Calculated properties

Crystal; Space group; Functional; Mean atoms-in-molecules (AIM) charge on Zr [e]; Mean atoms-in-molecules (AIM) charge on Ru [e]; Mean atoms-in-molecules (AIM) charge on Al [e]
orthorhombic AlRuZr; Cmcm; DFT (r2SCAN); 1.52; -2.81; 1.29